Computed values

4H-silicon carbide (P63mc), P-F pair (P(Si)–F(C)) by HSE06 → binding energy of the complex for F(C)^•• + P(Si)^• ⇌ (F(C)–P(Si))^••• (energy released on pairing) -0.36 eV, binding energy of the complex for F(C)^• + P(Si)^• ⇌ (F(C)–P(Si))^•• (energy released on pairing) 0.37 eV, binding energy of the complex for F(C)^× + P(Si)^• ⇌ (F(C)–P(Si))^• (energy released on pairing) 1.24 eV, binding energy of the complex for F(C)′ + P(Si)^• ⇌ (F(C)–P(Si))^× (energy released on pairing) 1.83 eV
GaN (gallium nitride), Zn-B pair (Zn(Ga)–B(Ga)) by HSE06 → binding energy of the complex for p-type limit, E_F = E_v (energy released on pairing) 0.27 eV, binding energy of the complex for E_F = E_v + E_g/2 (energy released on pairing) 0.11 eV, binding energy of the complex for n-type limit, E_F = E_c (energy released on pairing) 0.11 eV, binding energy of the complex for neutral defects (energy released on pairing) 0.32 eV
o-hafnium oxide (Pca21), Zr-Sr pair (Zr(Hf)–Sr(Hf)) by HSE06 (remark: the host may rearrange around Sr_Hf–Zr_Hf(+2); the host may rearrange around Sr_Hf(+2)) → binding energy of the complex for Sr(Hf)^•• + Zr(Hf)^× ⇌ (Sr(Hf)–Zr(Hf))^•• (energy released on pairing) 0.02 eV
InP (indium phosphide), vacancy-Si pair (V(In)–Si(In)) by HSE06 (remark: Si_In–v_In(+1) can rearrange into a lower defect; the host may rearrange around Si_In–v_In(+1); Si_In–v_In can rearrange into a lower defect; v_In(0) can rearrange into a lower defect; the host may rearrange around v_In(0); v_In can rearrange into a lower defect) → binding energy of the complex for Si(In)^• + V(In)^× ⇌ (Si(In)–V(In))^• (energy released on pairing) 0.07 eV